Calculated properties

compound; space group; case; method; calculated VBM–CBM gap [eV]
Au3Cu2; C2/m; (001) surface, 8.9 Å film; DFT (r2SCAN); 0.00